Computed values

We ran r2SCAN on CsRbH2Cl4 (I422) and found that its volume is 28.5 Å³ per atom. When barium titanium sulfide (Ba3Ti2S6) (I4/mmm) (+0.5% isotropic strain within the (001) plane) is calculated with PBEsol, the volume is 24.7 Å³ per atom. When SnSTe (I212121) ([100] axis strained uniaxially by -2%) is calculated with HSE06, the calculated band gap is 1.83 eV. When Au4Sn3GeAs4 (P1) is calculated with PBEsol, the shear modulus (Hill average) is 26.79 GPa, the Young's modulus (Hill average) is 69.91 GPa, the highest zone-centre vibration of the computed cell is 238.8 cm⁻¹, the energy of mixing from AuSnAs and AuGeAs in the C2 structure is 7.322 meV/atom, the Poisson's ratio (Hill average) is 0.305 and the longitudinal speed of sound in a polycrystal is 3.266 km/s. We ran HSE06 on intermetallic RhIr2 (P-3m1) and found that its density of states within about 0.2 eV of the Fermi level is 0.744 states/eV per atom and its mean Fermi velocity is 7.718 10⁵ m/s. When tin carbide (Sn7C) (Cm) is calculated with r2SCAN, the mean distance from the Sn site to its first shell of neighbours is 2.733 Å. We ran PBEsol on Cs4Au4Se2TeS (Imm2) and found that its formation energy is -0.70 eV per atom. When L12-ordered PtFe3 is calculated with r2SCAN, the calculated band gap is 0.00 eV. When barium magnesium oxide (Ba3Mg4O7) (Immm) is calculated with PBEsol, the lowest optical phonon at the zone centre (negative if imaginary) is -279.4 cm⁻¹. We ran TM on RuPtCuAl3 (I4/mmm) (remark: doubtful: the cell and its end members may not have kept one structure) and found that its energy of mixing from Ru2CuAl3 and Pt2CuAl3 in the P4/mmm structure is -43.48 meV/atom. When In5Ga2N3As4 (R3m) is calculated with PBEsol, the volume is 20.9 Å³ per atom. We ran PBEsol+D4 on Cs3SeO4F (P-43m) and found that its bulk modulus is 27 GPa. When BaCaAu4Si4 (Cmmm) is calculated with PBEsol, the density of states within about 0.2 eV of the Fermi level is 0.358 states/eV per atom. We ran rVV10 on GeAs2Te4 (R-3m) and found that its lowest optical phonon at the zone centre (negative if imaginary) is -70.14 cm⁻¹. We ran r2SCAN on scandium lead tin oxide (Sc2PbSnO6) (R3) (+1% isotropic strain within the (0001) plane) (remark: without LO-TO splitting) and found that its highest zone-center phonon is 652 cm⁻¹. When magnesium cadmium oxide (Mg2CdO3) (P-3m1) (-0.8% isotropic strain within the (10-10) plane) is calculated with PBEsol, the energy relative to the unstrained cell is 1.468 meV/atom and the mean in-plane stress, positive in tension is -2.571 GPa.